With r2SCAN+rVV10, we obtain for In4As3Te [No. 121] a real part of the dielectric function at 633 nm of 8.5 and an Im(ε) at 633 nm of 0.49.
With r2SCAN meta-GGA, we obtain for Sc2ZrPtO [No. 123] a real part of the dielectric function at 633 nm of 1.4 and an Im(ε) at 633 nm of 15.